Calculated properties

DFT-LDA gives the FeCoGaSi(110) surface (F-43m) (film thickness 5.9 Å) (remark: doubtful: it includes the strain energy of another functional's geometry) a surface energy σ of 1.91 J/m².

hybrid DFT (HSE06) gives Bi_Te (next to 2 Cd and 2 Hg) in Cd4HgS3Te2 (Cm) (1 in every 6 substituted) a calculated energy of the lowest unoccupied state relative to the highest occupied state of 0.000 eV.

HSE06+D3(BJ) predicts that Ta_Nb in 2H-NbSe2 (1 in every 8 substituted) has a mean density of states in a window of roughly ±0.4 eV centred on EF of 0.493 states/eV per atom.

hybrid DFT (HSE06) predicts that the PtNi2Si3(11-20) surface (R3m) (film thickness 5.6 Å) has a calculated energy band gap of 0.00 eV.

optB88-vdW gives Mo_W in Co2WSi2 (I4/mmm) (1 in every 5 substituted) (remark: doubtful: it includes the strain energy of another functional's geometry) a substitution energy of -0.68 eV.

SevenNet-l3i5 (machine-learned potential) predicts that Ba4Mg4As3PO2 (Amm2) has an average volume per atom of 24.5 Å^3/atom.

vdW-DF2 gives Ti3InN (Cmmm) a mean density of states in a window of roughly ±0.4 eV centred on EF of 0.714 states/eV per atom.

DFT (r2SCAN) predicts that Al3B4N6As (R3m) has a formation energy from the elements of -0.81 eV per atom.

DFT (r2SCAN) gives Al substituting for Co in Ti3NbRu3Co (Amm2) (1 in 4) a substitution energy of 0.16 eV.

hybrid DFT (HSE06) predicts that neutral Al_Si (4-fold site) in Y2Ni4AlSi3 (P-4m2) (30-atom host supercell, chemical potentials taken from the elemental phases) (remark: doubtful: it includes the strain energy of another functional's geometry) has a ΔEf of 0.58 eV.

DFT (PBEsol) gives Pb_Bi in Sc4BiS2 (P21/m) (1 in every 4 substituted) a mean density of states in a window of roughly ±0.4 eV centred on EF of 0.628 states/eV per atom.

DFT (PBEsol) gives CaMg2CdTe4 (I4/mmm) a Voigt–Reuss–Hill shear modulus of 27.03 GPa, an aggregate Young's modulus Y (VRH) of 68.34 GPa, a c11 of 93.53 GPa, a c12 of 22.98 GPa, a c13 of 26.25 GPa and a c33 of 97.04 GPa.

rMS-RPBEl gives a thin film exposing the (110) face of Sn (~8 Å thick, outermost Sn replaced by Bi) a work function φ of 3.86 eV.

DFT (r2SCAN) predicts that the MoPt2Ag(110) surface (P4/mmm) (film thickness 3.9 Å) has a work function φ of 4.94 eV.

optB88-vdW gives Pt_Ga in rock-salt GaTe (1 in every 27 substituted) (remark: doubtful: it includes the strain energy of another functional's geometry) a substitution energy of -0.47 eV.

As measured, InAs (F-43m) has an ionisation energy of 5.3 eV (photoemission threshold). PBEsol+D3(BJ) predicts that the InAs(001) surface (P42/mnm) (film thickness 4.3 Å) has an ionisation energy of 5.27 eV.

DFT-LDA gives Ag2Zn2AlGaSe6 (P1) (remark: doubtful: it includes the strain energy of another functional's geometry) a formation energy from the elements of -0.50 eV per atom.

DFT (PBEsol) gives ordered Cd0.5Hg0.5S (R3m) (remark: doubtful: the gap is so narrow that the bands may be crossed or inverted) a calculated minimum vertical band gap of 0.099 eV.

SevenNet-l3i5 (machine-learned potential) gives neutral Sc_Co in ScCo4Al8 (I4/mmm) (26-atom host supercell, chemical potentials taken from the elemental phases) a ΔEf of 2.35 eV.

DFT (PBEsol) gives Ge_Si in La4Si2Sb (I-42d) (1 in every 8 substituted) a mean density of states in a window of roughly ±0.4 eV centred on EF of 0.703 states/eV per atom.

DFT (r2SCAN) gives the TiNb2(101) surface (I4/mmm) (film thickness 12.4 Å) a mean density of states in a window of roughly ±0.2 eV centred on EF of 1.153 states/eV per atom.

DFT (PBEsol) gives the (11-20) surface of Sr2Ag2PBi (P3m1) (9.3 Å film) an ionisation energy of 3.86 eV.

DFT (r2SCAN) predicts that the Mn2Co3Al(100) surface (Cmmm) (film thickness 7.9 Å) has a surface energy σ of 2.42 J/m².

DFT (PBEsol) predicts that WTi2VC4 (C2/m) has a mean density of states in a window of roughly ±0.2 eV centred on EF of 0.386 states/eV per atom, a Voigt–Reuss–Hill shear modulus of 222.8 GPa, an aggregate Young's modulus Y (VRH) of 540.3 GPa, a Hill-averaged Poisson ratio of 0.212, a vL (polycrystal) of 8.660 km/s and a transverse acoustic velocity vT in polycrystalline form of 5.234 km/s.

PBEsol+U predicts that the (100) surface of BaNd2CoO5 (Immm) (3.7 Å film) has a conduction band minimum below the vacuum level of 2.53 eV.

MACE-MPA-0 (machine-learned potential) predicts that Y3PtAu2In3 (P-62m) has a Voigt–Reuss–Hill shear modulus of 35.41 GPa, an aggregate Young's modulus Y (VRH) of 94.06 GPa, a c11 of 145.8 GPa, a c12 of 66.25 GPa, a c13 of 80.01 GPa and a c33 of 94.77 GPa.

r2SCAN+D3(BJ) gives V3O7 (Pmmn) a largest on-site spin moment of 0.608 μ_B.

DFT (PBEsol) gives TaW5Pt2 (P-4m2) an average volume per atom of 15.8 Å^3/atom.

hybrid DFT (HSE06) gives neutral Vac_Nb in NbSiC2 (Pmn21) (32-atom host supercell, chemical potentials taken from the elemental phases) (remark: doubtful: it includes the strain energy of another functional's geometry) a ΔEf of 2.63 eV.

DFT (PBEsol) predicts that In_Pd (4-fold site) in Sr2PtPd3Si4 (C222) (1 in every 9 substituted) has a substitution energy of 1.44 eV.

hybrid DFT (HSE06) predicts that the VGaO3(10-10) surface (P63/mmc) (film thickness 8.2 Å) has a conduction band minimum below the vacuum level of 3.45 eV.

DFT (PBEsol) predicts that PdPt5NiSn (Pmmm) (remark: doubtful: the average over energy may be far from the value at the Fermi level itself, and can even change the other way) has a mean density of states in a window of roughly ±0.4 eV centred on EF of 1.223 states/eV per atom.